First-principles data

| formula | space group | system | method | volume per atom [A^3/atom] |
|---|---|---|---|---|
| AlV | P-6m2 | -0.75% biaxial strain in the (0001) plane | DFT (LDA) | 13 |
| Ta$_{2}$Se$_{8}$I | I422 | +0.8% equibiaxial strain in (001) | PET-OMat-S (machine-learned potential) | 29 |
| Sn$_{4}$S$_{2}$SeTe | C2/m | +1% equibiaxial strain in (100) | DFT-r2SCAN | 27 |
| Cd$_{2}$STe | P3m1 | - | DFT (LDA) | 29 |